DFT results

Crystal  System  Theory  Remark  Energy relative to the polar Pca21 phase [meV per formula unit]
tetragonal (P42/nmc) phase of HfO2 doped with Mn on 3.12% of cation sites, with 1.56% of the O sites vacant for charge compensation  stress-free, one quasi-random Hf31MnO63 cell  r2SCAN+rVV10  this method missed its lab check  62.8
Hf0.5Zr0.5O2 with the monoclinic P21/c structure and dual cation substitution by Ga (12.5%) and Nb (12.5%)  stress-free, one quasi-random Hf12Zr12Ga4Nb4O64 cell  PBEsol  not checked against measurements  -54.0
HfO2:Al,F (antipolar Pbca, Al = 12.5% of cations, F = 6.25% of anions)  stress-free, one quasi-random Hf28Al4O60F4 cell  r2SCAN+rVV10  not checked against measurements; a more distorted form of the stress-free polar phase is lower  -2.5
nonpolar o-Hf0.5Zr0.5O2 (Pbcn) with a cation-site Sn fraction of 6.25% and uncompensated vacancies on 3.12% of the O sites  stress-free, one quasi-random Hf15Zr15Sn2O62 cell  PBEsol  not checked against measurements  115.8